| Crystal | Symmetry | Theory | Result | experiment |
|---|---|---|---|---|
| Ni2P2O7 | C2/m | DFT-r2SCAN | density 4.226 g/cm^3; average distance from each atom to its closest neighbor 1.617 angstrom; a 6.406 angstrom; b-axis length 8.222 angstrom; lattice parameter c 4.457 angstrom; β (conventional cell) 102.8 ° | density 4.1698 g/cm³ (β, single crystal, 853 K, X-ray density, high-temperature Weissenberg X-ray) |
| B2AsSb | R3m, no. 160 | DFT-r2SCAN | density 5.700 g/cm^3; average distance from each atom to its closest neighbor 2.130 angstrom; a 3.556 angstrom; lattice parameter c 34.84 angstrom; ⟨d⟩ from the As site to its 4 NNs 2.135 angstrom | - |
| rock-salt PbTe | Fm-3m, no. 225 | DFT-r2SCAN | density 7.965 g/cm^3; average distance from each atom to its closest neighbor 3.268 angstrom; a 6.536 angstrom; shortest interatomic distance involving Pb 3.268 angstrom | density 8.25 g/cm³ (NaCl structure), a = 6.46 Å (single crystal, 300 K) |
| Ba3Si4 | Immm, no. 71 | DFT-r2SCAN | density 4.359 g/cm^3; average distance from each atom to its closest neighbor 2.857 angstrom; a 4.091 angstrom; b-axis length 5.094 angstrom; lattice parameter c 19.16 angstrom; mean radius of the first coordination shell around the silicon site 2.419 angstrom | - |